SiO2 in P213, neutral Si vacancy (site 1 of 2), 24-atom cell / DFT-PBEsol / net spin magnetization integrated over the cell 4 μB / largest on-site spin moment 0.505 μB
cubic MgF2(001) in Pa-3, cubic, 7.5 Å thick film / DFT-PBEsol / conduction band minimum below the vacuum level 2.85 eV
In2SeS in Cm, sheet, 2 layers / r2SCAN+rVV10 (remark: doubtful) / conduction band minimum below the vacuum level 4.41 eV
rhombohedral Ga2PAs in R3m, rhombohedral, neutral Ga on the As site (site 2 of 2), 32-site supercell, all Δμ = 0 relative to the elemental phases / PET-MAD-S 1.6 (machine-learned potential) / E_f 2.07 eV
monoclinic Pb4SnS4Te in Cm, monoclinic, neutral vacant S site (site 4 of 4), 30-site supercell, all Δμ = 0 relative to the elemental phases / DFT-PBE (remark: doubtful: it includes the strain energy of another functional's geometry) / E_f 1.70 eV
hexagonal Ta2WMoN4 in P-6m2, hexagonal, Hf-for-W substitution, site fraction 1/4 / DFT-PBE / DOS near EF (about ±0.4 eV) 0.314 states/eV per atom
monoclinic HfTiO4(001) in P2/c, monoclinic, 10.1 Å thick film / DFT-PBE / conduction band minimum below the vacuum level 3.80 eV
orthorhombic NbW(010) in Cmmm, orthorhombic, 6.8 Å thick film / DFT-PBE / mean nearest-neighbor separation 2.760 Å / film thickness t from the outermost nuclear positions 4.643 Å / shortest interatomic distance d_min 2.710 Å
beta-Ge3N4 in P63/m, (0001) surface, 6.2 Å film / PBE+D3(BJ) / IP 6.21 eV
chalcopyrite AgGaSe2(110), 6.3 Å thick film / DFT-PBEsol / conduction band minimum below the vacuum level 4.38 eV
orthorhombic PtSi(010) in Pnma, orthorhombic, 9.0 Å thick film / DFT-PBEsol / mean nearest-neighbor separation 2.384 Å / film thickness t from the outermost nuclear positions 7.185 Å / shortest interatomic distance d_min 2.341 Å
CrB4 in Immm, V substituting for Cr, 25% V / DFT-PBEsol / lattice parameter along the a axis 2.837 Å / b-axis lattice constant 4.742 Å / c lattice constant 5.492 Å / average of the 12 shortest interatomic distances from the doping site 2.172 Å / atomic volume change ΔΩ/Ω0 1.466 %
rhombohedral perovskite KNbO3, Ti-for-Nb substitution, site fraction 1/7 / WC / net spin magnetization integrated over the cell 0.985 μB / largest on-site spin moment 0.091 μB
rhombohedral Pb5S3SeTe(11-20) in R3m, rhombohedral, 8.6 Å thick film / HSEsol / conduction band minimum below the vacuum level 3.34 eV
MnFePtNi in P4mm / DFT-PBE / DOS near EF (about ±0.2 eV) 0.650 states/eV per atom / ⟨vF⟩ 4.014 10⁵ m/s / spin polarization near the Fermi level -44.26 % / largest on-site spin moment 3.741 μB
monoclinic TiSiO4 in P2_1, monoclinic / r2SCAN+D3(BJ) / calculated largest eigenvalue gap in the neighborhood of the Fermi level 4.596 eV / calculated HOMO-LUMO energy gap ΔEHL 4.596 eV
wurtzite CdSe(10-10), 7.5 Å thick film / DFT-PBE / conduction band minimum below the vacuum level 4.29 eV; vs expt.: CdSe (wurtzite, P63mc): electron affinity 4.95 eV (300 K)
cubic GaSb, neutral Sb on the Ga site, periodic cell with 32 atoms / DFT-PBE (remark: doubtful) / net spin magnetization integrated over the cell 0.499 μB / largest on-site spin moment 0.039 μB
rhombohedral InGaN2 in R3m, rhombohedral, S-for-N substitution (next to 1 Ga and 3 In), doped with 7.14% sulfur / DFT-PBEsol / lattice parameter along the a axis 3.395 Å / c lattice constant 16.84 Å / average of the 4 shortest interatomic distances from the doping site 2.394 Å / atomic volume change ΔΩ/Ω0 4.514 %
YSc3In2N6 in Pmmm / DFT-PBEsol (remark: doubtful) / average high-frequency dielectric constant 10.68 / directionally averaged long-wavelength refractive index 3.268
rock-salt PbSe(001), 9.1 Å thick film / DFT-PBE / IP 4.24 eV
monoclinic SnGeSi2C4 in Pm, monoclinic / PBE0@PBE / calculated largest eigenvalue gap in the neighborhood of the Fermi level 2.379 eV / calculated HOMO-LUMO energy gap ΔEHL 2.379 eV
WGeSi in Amm2, neutral W-on-Ge antisite (next to 2 Ge, 3 Si and 5 W), 24-atom cell, from the pure elements / DFT-PBE (remark: doubtful: it includes the strain energy of another functional's geometry) / E_f 2.37 eV
tetragonal Ca2TiSnO6 in P4/mmm, tetragonal / DFT-PBEsol / heat of formation -2.69 eV per atom